{"formula": "Eu2AlGe3", "sg": "Pnma", "xc": "PBE+U", "a [Å]": 7.129, "cell parameter along the b axis [Å]": 4.422, "c lattice constant [Å]": 19.12}
{"formula": "ZrNF (zirconium nitride fluoride)", "sg": "F-43m, cubic", "xc": "PBEsol", "a [Å]": 5.153, "calculated density [g/cc]": 6.029, "mean NN distance [Å]": 2.231}
{"formula": "Cd1 Mg1 O4 Zn2", "sg": "P3m1, trigonal", "case": "-0.75% (0001) biaxial strain", "xc": "PBEsol", "a [Å]": 3.291, "c lattice constant [Å]": 10.90, "calculated density [g/cc]": 5.384, "mean NN distance [Å]": 1.988, "shortest Mg nearest-neighbour distance [Å]": 1.971, "longest Mg–neighbour distance in the first coordination sphere [Å]": 1.986}
{"formula": "Mg2 Pb1 Pt1", "sg": "P63/mmc, hexagonal", "xc": "PBEsol", "a [Å]": 4.726, "c lattice constant [Å]": 8.424, "calculated density [g/cc]": 9.191, "mean NN distance [Å]": 2.726}
{"formula": "ordered W0.25Mo0.75Te2", "sg": "Imm2, orthorhombic", "xc": "rev-vdW-DF2", "a [Å]": 3.535, "cell parameter along the b axis [Å]": 28.14, "c lattice constant [Å]": 6.123, "calculated density [g/cc]": 8.139, "mean NN distance [Å]": 2.732}
{"formula": "tetragonal TiRh", "expt.": "a = 2.95, c = 3.36 Å (tetragonally distorted CsCl type); TiRh (phase not stated): density = 8.31 g/cm³", "xc": "PBE", "a [Å]": 2.960, "c lattice constant [Å]": 3.415, "calculated density [g/cc]": 8.369, "mean NN distance [Å]": 2.701, "shortest Ti nearest-neighbour distance [Å]": 2.701, "longest Ti–neighbour distance in the first coordination sphere [Å]": 2.960}
{"formula": "ordered W0.5Mo0.5S2", "sg": "P-6m2, hexagonal", "xc": "PBE+D3(BJ)", "a [Å]": 3.152, "c lattice constant [Å]": 12.12, "calculated density [g/cc]": 6.501, "mean NN distance [Å]": 2.404}
{"formula": "La2 Lu1 O6 Y1", "sg": "P3m1, trigonal", "xc": "PBE", "a [Å]": 3.794, "c lattice constant [Å]": 11.94, "calculated density [g/cc]": 7.115, "mean NN distance [Å]": 2.337, "longest Lu–neighbour distance in the first coordination sphere [Å]": 2.242}
{"formula": "ordered Sn0.2Si0.8C", "sg": "Imm2, orthorhombic", "case": "under 4 GPa", "xc": "PBEsol", "a [Å]": 3.146, "cell parameter along the b axis [Å]": 15.81, "c lattice constant [Å]": 4.458, "calculated density [g/cc]": 4.361, "mean NN distance [Å]": 1.894}
{"formula": "LiSrLaTi3O9", "sg": "P3m1", "xc": "PBE", "a [Å]": 5.526, "c lattice constant [Å]": 6.864, "calculated density [g/cc]": 4.767, "mean NN distance [Å]": 1.998}
{"formula": "Zn3InAlO6", "sg": "R3m", "case": "+1% biaxial strain in the (0001) plane", "xc": "PBE", "a [Å]": 3.328, "c lattice constant [Å]": 41.55, "calculated density [g/cc]": 5.425, "mean NN distance [Å]": 1.977, "shortest O nearest-neighbour distance [Å]": 1.885, "longest O–neighbour distance in the first coordination sphere [Å]": 2.216}
{"formula": "Al1 Co3 In1 O6", "sg": "Cm, monoclinic", "xc": "PBE+U", "a [Å]": 5.720, "cell parameter along the b axis [Å]": 3.305, "c lattice constant [Å]": 13.89, "conventional unit cell angle β [degrees]": 97.90}
{"formula": "antifluorite lithium selenide", "expt.": "a = 6.01 Å (cF12), density = 2.91 g/cm³", "xc": "PBEsol", "a [Å]": 5.947, "calculated density [g/cc]": 2.933, "mean NN distance [Å]": 2.575}
{"formula": "ordered Sn0.375Si0.625", "sg": "Pmm2, orthorhombic", "xc": "PBEsol", "a [Å]": 4.087, "cell parameter along the b axis [Å]": 4.138, "c lattice constant [Å]": 11.78, "calculated density [g/cc]": 4.139, "mean NN distance [Å]": 2.470}
{"formula": "CoSnS3", "sg": "R3c", "case": "no spin", "xc": "PBE", "a [Å]": 6.223, "c lattice constant [Å]": 16.28, "calculated density [g/cc]": 4.999, "mean NN distance [Å]": 2.356}
{"formula": "Mo1 N5 Ta2 W2", "sg": "C2, monoclinic", "xc": "PBEsol", "a [Å]": 6.402, "cell parameter along the b axis [Å]": 4.989, "c lattice constant [Å]": 6.435, "calculated density [g/cc]": 14.47, "mean NN distance [Å]": 2.176, "conventional unit cell angle β [degrees]": 90.12}
{"formula": "ZnTe (zinc telluride)", "sg": "F-43m, cubic", "expt.": "a = 6.101 Å (zincblende, 298 K), density = 5.51 g/cm³ (cubic, 298 K)", "xc": "PBEsol", "a [Å]": 6.064, "calculated density [g/cc]": 5.747, "mean NN distance [Å]": 2.626, "shortest Te nearest-neighbour distance [Å]": 2.626, "longest Te–neighbour distance in the first coordination sphere [Å]": 2.626}
{"formula": "Ba3 Hf1 O9 Ti2", "sg": "P4/mmm, tetragonal", "case": "under 3 GPa", "xc": "PBEsol", "a [Å]": 4.034, "c lattice constant [Å]": 12.01, "calculated density [g/cc]": 7.053, "mean NN distance [Å]": 2.151, "shortest O nearest-neighbour distance [Å]": 1.942, "longest O–neighbour distance in the first coordination sphere [Å]": 2.100}
{"formula": "CuPt-ordered Ga0.5Al0.5As", "sg": "R3m, rhombohedral", "xc": "PBEsol", "a [Å]": 4.023, "c lattice constant [Å]": 19.70, "calculated density [g/cc]": 4.450, "mean NN distance [Å]": 2.461, "shortest Al nearest-neighbour distance [Å]": 2.459, "longest Al–neighbour distance in the first coordination sphere [Å]": 2.462}
{"formula": "Al3B5N8", "sg": "Amm2", "case": "at 6 GPa", "xc": "r2SCAN+D3(BJ)", "a [Å]": 2.630, "cell parameter along the b axis [Å]": 12.21, "c lattice constant [Å]": 9.539, "calculated density [g/cc]": 2.680, "mean NN distance [Å]": 1.503, "shortest B nearest-neighbour distance [Å]": 1.417}
{"formula": "cubic perovskite potassium lead tribromide", "sg": "Pm-3m, cubic", "xc": "PBEsol", "a [Å]": 5.863, "calculated density [g/cc]": 4.005, "mean NN distance [Å]": 3.174}
{"formula": "Ge1 Pb3", "sg": "P-4m2, tetragonal", "case": "under 1 GPa", "xc": "PBE", "a [Å]": 4.695, "calculated density [g/cc]": 7.716, "mean NN distance [Å]": 2.851, "shortest Ge nearest-neighbour distance [Å]": 2.804, "longest Ge–neighbour distance in the first coordination sphere [Å]": 2.804, "volume change [%]": -3.093}
{"formula": "Co1 Fe1", "sg": "Cmmm, orthorhombic", "expt.": "Co1 Fe1 (wairauite, Pm-3m): density = 8.23 g/cm³ (calculated from X-ray cell)", "xc": "PBE", "a [Å]": 2.825, "cell parameter along the b axis [Å]": 4.034, "c lattice constant [Å]": 3.998, "calculated density [g/cc]": 8.366, "mean NN distance [Å]": 2.448, "minimum nearest-neighbour distance for Co [Å]": 2.448}
{"formula": "Mn2 Nb1 Ru4 Ta1", "sg": "R-3m, rhombohedral", "case": "-3% (0001) biaxial strain", "xc": "PBE", "a [Å]": 4.249, "c lattice constant [Å]": 22.02, "calculated density [g/cc]": 11.40, "mean NN distance [Å]": 2.617, "shortest Ru nearest-neighbour distance [Å]": 2.614, "longest Ru–neighbour distance in the first coordination sphere [Å]": 2.762}